{"formula": "CuGaBTe4", "sg": "I-4, tetragonal", "case": "-3% uniaxial strain along [001]", "xc": "PBE", "strain averaged over the two transverse directions [%]": 0.781}
{"formula": "KLaTi2O6 (potassium lanthanum titanium oxide)", "sg": "Pmm2, orthorhombic", "xc": "vdW-DF-cx", "calculated electronic band gap [eV]": 1.9}
{"formula": "MgCdSSe", "sg": "P3m1, trigonal", "xc": "HSE06", "calculated smallest direct gap [eV]": 2.314}
{"formula": "AuInTeSe", "sg": "R3m, rhombohedral", "xc": "revPBE", "heat of formation [eV atom⁻¹]": -0.1}
{"formula": "intermetallic Zr2MnNi3", "sg": "P63/mmc, hexagonal", "xc": "PBE", "heat of formation [eV atom⁻¹]": -0.3}
{"formula": "L11 NiCu", "sg": "R-3m, rhombohedral", "xc": "WC", "density of states N(E) averaged over approximately EF ± 0.2 eV [states/eV per atom]": 0.860, "average band velocity magnitude at EF [10⁵ m/s]": 3.486}
{"formula": "WTiO4 (tungsten titanium oxide)", "sg": "Cmmm, orthorhombic", "case": "+1% biaxial strain in the (010) plane", "xc": "PBE", "density of states N(E) averaged over approximately EF ± 0.2 eV [states/eV per atom]": 0.656, "E_strain [meV/atom]": 3.771, "average of the two in-plane principal stresses (tension taken as positive) [GPa]": 5.631}
{"formula": "dilithium sulfide", "sg": "Fm-3m, cubic", "case": "on the lattice of Li2Se", "xc": "PBEsol", "static dielectric constant κ": 10}